DFT results

Ba6RhAg (R-3) / DFT (r2SCAN) / bare plasma frequency ω_pl 1.83 eV / rms band velocity at the Fermi level 2.82 ×10⁵ m/s / product of resistivity and mean free path 46.9 ×10⁻¹⁶ Ω m² / lowest Drude plasma frequency 1.62 eV / ħω_p (max) 2.20 eV / product of resistivity and electron mean free path along the most favourable axis 34.3 ×10⁻¹⁶ Ω m²
IrZn4 (Im-3m) / DFT (r2SCAN) / R at λ = 450 nm 37 % / R at λ = 550 nm 36 % / R at λ = 633 nm 40 % / R at λ = 650 nm 38 %